Calculated properties

- hydrogen-terminated Si(001)-2×1 surface with SB steps in the rebonded configuration, reaction SiH3(g) + H* → SiH4(g) (abstraction by a radical) at a surface Si atom that is rebonded to a step, periodic surface cell, 4.73 nm²: RPBE//r²SCAN+rVV10 (remark: not checked against measurements) energy of the separated products relative to the separated reactants -0.52 eV, energy change from separated reactants to products still adsorbed on the surface -0.36 eV, ΔE_des of the gaseous product -0.17 eV
- the aqueous cleavage of the Zr-O bond of Zr(OH)3-OZr(OH)3 (a cluster model of ZrO2) by water, 3 further explicit waters, in pure water, hydrolysis: ωB97M-V/C-PCM//B3LYP-D4 (remark: this method missed its lab check; includes the metal's uptake of water; the metal may hold too few waters; forms with a further bridge, which can be much lower, were left out) G(reactant complex) − G(separated reactants) at 25 °C -132.0 kJ/mol, Gibbs energy of the activated complex for zirconium–oxygen bond rupture minus that of the isolated reactants at 25 °C -73.4 kJ/mol, free energy of the product complex with respect to the isolated reactants at 25 °C -84.5 kJ/mol
- layered perovskite Sr5Ti4O13 (Ruddlesden-Popper) with 1 Al and 1 Nb in place of Ti for every 2 formula units, most stable ordering found, fully relaxed to zero stress, space group C2, a ≤ b in the undistorted Ruddlesden-Popper cell: r²SCAN+rVV10 (remark: not checked against measurements; includes local shifts around the defects) average polar displacement of Ti along a 0.000 Å, average Ti polar off-centering along b 0.000 Å, average polar displacement of Ti along c 0.005 Å, polarization estimated from nominal ionic charges 0.1 μC cm⁻²
- surface step SiH2I2* → SiH2I* + I* on the Ni termination of δ-Ni2Si(100) (cell axes b < a < c) covered beforehand with 2.9 PF3 per nm², cell cross-section 1.05 nm^2: RPBE//rev-vdW-DF2 (remark: the layer rearranges into a higher form than its reference, and a lower one may exist; a pose with a barely broken bond is lower; an adsorbate has partly split; an adsorbed state may be short-lived; it may split as it lands) reaction barrier measured from the adsorbed reactant 0.33 eV
- gaseous SrCl2, name: strontium dichloride: binary-encounter-Bethe (BEB) theory on G0W0 levels//ωB97X-D3(BJ) (remark: not checked against measurements) Maxwell-averaged electron ionisation rate coefficient ⟨σv⟩ at Te = 2 eV 4.8e-16 m³/s, Maxwell-averaged electron ionisation rate coefficient ⟨σv⟩ at Te = 3 eV 3.8e-15 m³/s, Maxwell-averaged electron ionisation rate coefficient ⟨σv⟩ at Te = 5 eV 2.3e-14 m³/s, Maxwell-averaged electron ionisation rate coefficient ⟨σv⟩ at Te = 10 eV 1e-13 m³/s
- a shorted capacitor of tetragonal (P4mm) BaTiO3 (001) between Pt(001) electrodes, 17 cation planes thick, ending in TiO2, fcc Pt strained to fit the film, abrupt single-domain model, with Sn in place of all the outermost cations at its top interface, polarized toward the top interface, planes counted from the interface that the polarization points away from: r²SCAN+rVV10 (remark: not checked against measurements) cation–anion polar displacement along the film normal in cation plane 13 0.18 Å, cation–anion polar displacement along the film normal in cation plane 14 0.17 Å, cation–anion polar displacement along the film normal in cation plane 15 0.18 Å, cation–anion polar displacement along the film normal in cation plane 16 0.16 Å, cation–anion polar displacement along the film normal in cation plane 17 0.47 Å
- monoclinic gallium oxide, vacancy–Li defect pair (v_O–Li_Ga), CN(Ga site) = 6 O at 2.00 Å on average, CN(O site) = 3 Ga at 1.87 Å on average, total moment 1 μ_B in the -1 charge state and 0 μ_B in the -2 charge state, using the metastable structure of the -1 charge state: DD-r²SCAN (remark: one charge is never the lowest (negative U); such barriers missed their lab check, and real ones can be far lower) classical barrier to electron trapping by the defect in charge state -1, from configuration-coordinate curves 0.07 eV, Marcus barrier for electron capture in charge state -1 0.09 eV
- gaseous SeH(hmds), name: (bis(trimethylsilyl)amido)hydridoselenium: ωB97M-V without VV10//ωB97X-D3(BJ) (remark: not checked against measurements) mean static electronic polarizability volume α′ 23.3 Å^3
- Hf-O bond scission by aqueous HF2⁻ in Hf(OH)3-OSi(OH)3 (a model cluster for Hf silicate), plus 3 explicit H2O, etchant conc. 1 M, route beginning with attachment of the incoming group to the metal: LC-ωPBE-D3(BJ)/SMD//B3LYP-D4 (remark: this method missed its lab check; includes the metal's uptake of water; the metal may hold too few waters; forms with a further bridge, which can be much lower, were left out) ΔG(separated reactants → transition state 2) for forming the Hf–F bond at 25 °C -51.6 kJ/mol
- a bilayer of ZrSSe (Se-Zr-S from the bottom) on PtSe2 in AbC CaB stacking, sites lettered from the bottom, anions in capitals, strained to a common lattice: HSE06-D3(BJ) on r²SCAN+rVV10 geometries (remark: not checked against measurements) Δφ (electrostatic potential in vacuum, above minus below) -33.7 mV
- 4H-silicon carbide, H–vacancy defect pair (H_i–v_Si), most favourable atomic arrangement for each defect charge: r2SCAN meta-GGA (remark: not checked against measurements) lowest diagonal component of the elastic dipole tensor in its principal axes, for charge state -2 and a Fermi level at the valence band edge (positive if it swells the crystal) 0.0 eV, second-largest principal value of the elastic dipole tensor Pij at q = -2 with the Fermi level at the valence band edge (positive sign for expansion) 3.6 eV, highest elastic dipole principal value for the defect with charge -2, Fermi level at the top of the valence band (expansion positive) 12.6 eV
- amorphous In-Ga oxide (In:Ga = 1:5), O atom (bonded to 1 In and 2 Ga at 1.83 to 2.13 Å), defect-free, quenched sample 6: LAK on r²SCAN geometries (remark: such values missed their lab check; a learned potential made the glass) ¹⁷O quadrupole coupling constant (C_Q) 5.80 MHz
- pristine Ru(0001) slab, band of the skeletal bend at Ru bonded to C and 9 Ru (mixed with the skeletal bend at CH bonded to two C, Pt and Ru; skeletal bend at C bonded to three C and Pt; one mode per cell) at the reacting site after the step Pt(MeCp)Me3 → C9H15Pt* + H* (Pt(MeCp)Me3 dissociates at a C-H bond of the ring's methyl), supercell cross-section 1.0 nm²: DFT (PBEsol) (remark: not checked against measurements; the product may have lower forms) IR intensity per cell from the dynamic dipole normal to the surface 4.0 km/mol
- c-boron nitride, vacancy–Be defect pair (v_B–Be_B), most favourable atomic arrangement for each defect charge: HSE06 hybrid DFT (remark: the pair may not be bound; not checked against measurements) defect relaxation volume in charge state -1 at EF = E_VBM 4.1 Å^3, ΔV_rel (q = -1, EF = EC) 3.6 Å^3, minimum dE_f/dε over defect orientations for biaxial tensile strain in the (001) plane, q = -1, EF at the VBM -172 meV/%, largest (most positive) strain derivative of the formation energy among defect orientations, (001) biaxial tension, charge state -1, Fermi level at the valence band maximum -138 meV/%, strain sensitivity of the defect formation energy under [110] uniaxial tensile stress, signed minimum over orientations (q = -1, Fermi level at VBM) -88 meV/%, max ∂E_form/∂ε for [110] uniaxial stress, tension positive, maximum taken over orientations, charge state q = -1, εF = VBM -53 meV/%
- SiH3N(CH3)2(a) → SiH2N(CH3)2(a) + H(a) on Si-terminated CoSi2(111) predosed to a coverage of 5.4 Co atoms/nm², cell cross-section 1.12 nm^2: r²SCAN+rVV10//rev-vdW-DF2 (remark: the same calculation in rev-vdW-DF2 missed its lab check on clean surfaces' barriers; may include the slab's own magnetism; the clean surface was searched harder than the layer; no saddle was found on the path; it binds differently on the clean surface; the clean surface's value is doubtful; the top lies below the separated reactants or products) shift in the gas-referenced energy maximum of the proposed path relative to the clean surface -2.27 eV
- pristine α-Al2O3(0001), O atom (bonded to C, and to Al of the surface; O-C 1.17 Å, O-surface Al 2.05 Å; one of 2 alike) of intact adsorbed dicobalt hexacarbonyl tert-butylacetylene, at a coverage of 0.73/nm²: PBEsol ΔSCF on r²SCAN+rVV10 geometries (remark: its lab check passed, but had no case like this; a bond of the surface opens; less sure, as electrons probably drifted into a level that the hole pulls down) O 1s core-level binding energy (CLBE, from the surface's pre-adsorption vacuum level, aligned to one measured peak) 539.72 eV, oxygen 1s core-electron binding energy shift (ΔCEBE) from the same level in the substrate 4.26 eV